First-principles data

Formula	Symmetry	Case	Theory	Remark	Result
Au₂SiTe₄	-	slab model of the (101) surface, roughly 10 angstroms thick, using the ordered phase's crystallographic axes, outermost tellurium atoms replaced by sulfur	hybrid DFT (HSE06)	-	density of states within about 0.2 eV of the Fermi level 0.395 states/eV per atom
WNb₂HfN₄	No. 187	-	hybrid DFT (HSE06)	-	density of states within about 0.2 eV of the Fermi level 0.304 states/eV per atom
ZnCu₃	No. 194	-	DFT (r2SCAN)	-	density of states within about 0.2 eV of the Fermi level 0.254 states/eV per atom
ZrTe₂	No. 12	(010) facet, 5.8 Å thick film	r²SCAN+SOC	-	density of states within about 0.2 eV of the Fermi level 0.468 states/eV per atom
GaV₄MgC₂	No. 187	-	hybrid DFT (HSE06)	-	density of states within about 0.2 eV of the Fermi level 0.385 states/eV per atom
La4YIn5	P4/mmm	(110) surface, 10.8 Å film	DFT (PBEsol)	-	density of states within about 0.2 eV of the Fermi level 0.801 states/eV per atom
SnFe₅	No. 164	-	SOGGA	-	density of states within about 0.2 eV of the Fermi level 0.750 states/eV per atom; spin polarisation near the Fermi level -33.16 %; largest spin moment on one atom 2.521 μB
CaBaSb	No. 129	(100) facet, 7.4 Å thick film	vdW-DF3-opt1	-	density of states within about 0.2 eV of the Fermi level 1.196 states/eV per atom
InHfSc₂	No. 123	(110) facet, 4.6 Å thick film	DFT (r2SCAN)	-	density of states within about 0.2 eV of the Fermi level 0.964 states/eV per atom
CrP₂	No. 12	(100) facet, 10.6 Å thick film	DFT (PBEsol)	-	density of states within about 0.2 eV of the Fermi level 0.454 states/eV per atom
Ag₅Ba₃	No. 63	(010) facet, 11.6 Å thick film	DFT (r2SCAN)	doubtful	density of states within about 0.2 eV of the Fermi level 0.501 states/eV per atom
WHf₃C₄	No. 12	(010) facet, 4.8 Å thick film	r²SCAN+SOC	-	density of states within about 0.2 eV of the Fermi level 0.347 states/eV per atom
ZrY₂Mg₆	No. 191	-	v2-sregTM	-	density of states within about 0.2 eV of the Fermi level 0.945 states/eV per atom
AuPd₄Sc₅	No. 123	(110) facet, 9.2 Å thick film	r²SCAN+SOC	-	density of states within about 0.2 eV of the Fermi level 0.637 states/eV per atom
AuSrP	-	slab model of the (100) surface, roughly 8 angstroms thick, using the ordered phase's crystallographic axes, outermost gold atoms replaced by copper	DFT (r2SCAN)	-	density of states within about 0.2 eV of the Fermi level 0.290 states/eV per atom
Co3Si	Cmcm	-	r²SCAN+rVV10	-	density of states within about 0.2 eV of the Fermi level 0.473 states/eV per atom; spin polarisation near the Fermi level -9.08 %; largest spin moment on one atom 1.925 μB
Al₅CuY₃	No. 189	(10-10) facet, 12.0 Å thick film	DFT (r2SCAN)	doubtful	density of states within about 0.2 eV of the Fermi level 0.444 states/eV per atom
Y₅Te	-	slab model of the (110) surface, thickness ~13 Å, Lu replacing the outermost Y atoms	DFT (PBEsol)	-	density of states within about 0.2 eV of the Fermi level 1.401 states/eV per atom
Ba3Ge4	Immm	(010) surface, 12.4 Å film	DFT (PBEsol)	-	density of states within about 0.2 eV of the Fermi level 0.536 states/eV per atom
Zn₂AgBa	No. 160	(11-20) facet, 9.0 Å thick film	hybrid DFT (HSE06)	-	density of states within about 0.2 eV of the Fermi level 0.664 states/eV per atom
Pd5Ag2	C2/c	(001) surface, 3.6 Å film	r²SCAN+SOC	-	density of states within about 0.2 eV of the Fermi level 1.400 states/eV per atom
RuNb₂	No. 164	-	r²SCAN+SOC	-	density of states within about 0.2 eV of the Fermi level 0.433 states/eV per atom
InLa₃Ge	No. 69	(110) facet, 11.6 Å thick film	DFT (r2SCAN)	-	density of states within about 0.2 eV of the Fermi level 0.890 states/eV per atom
Sc3SeS2	Immm	(100) surface, 5.5 Å film	hybrid DFT (HSE06)	-	density of states within about 0.2 eV of the Fermi level 0.445 states/eV per atom